Simulation summary

Task: estimate the r2SCAN-D4//ωB97X-D3(BJ) result for the formation of Ti(N(CH3)2)3(SiHCl2) and HN(CH3)2 from Ti(N(CH3)2)4 and SiH2Cl2 in the gas phase (remark: not checked against measurements).
Answer: ΔH_rxn at 298 K 58.7 kJ/mol

Task: estimate the RPBE result for an O vacancy near the interface of orthorhombic HfO2(100) on amorphous SiO2 (5.0 Å into the amorphous SiO2 from interface 1, total charge 0, reaction: Si-Si + H2 → Si-H + H-Si) (remark: one path at one site in one model; may include a change elsewhere in the stack; not checked against measurements).
Answer: forward barrier height 2.14 eV, reverse activation energy 2.77 eV and ΔE_rxn -0.63 eV

Q: What does r2SCAN+rVV10 give for the ligand transfer F* + SiCl3(CH3) → Cl* + SiFCl2(CH3), which hands Cl to a top Zr atom (originally bonded to 6 F) on ZrF4(-111) in the β phase (1.80 nm² cell)?
A: The ZPVE correction to the activation barrier from the adsorbed state is 0.00 eV, the zero-point contribution to the energy of the transition state above the separated reactants is 0.03 eV, the ZPE correction to the adsorption energy before reaction is 0.03 eV and the ΔE_ZPE for the reaction, from isolated reactants to isolated products is 0.01 eV.

Q: What does PBEsol ΔSCF on r2SCAN+rVV10 geometries give for an N atom (in C6H18N3O3Ti; bonded to 2 C and Ti; one of 3 alike) of the adsorbed product of the step O-Ti(NMe2)3* + O3 → O-Ti(NMe2)2(NMeCH2-OOOH)* (earlier: Ti(NMe2)4 binds at O-H and loses NMe2 as HNMe2) on anatase TiO2(001) hydroxylated to 4.7 terminal OH groups/nm² (coverage 0.78 per nm²) (remark: not checked against measurements; the real surface's full reconstruction is left out; the product may have lower forms)?
A: The N 1s binding energy shift relative to N bonded to 2 C and Ti in gas-phase TDMAT is 0.41 eV.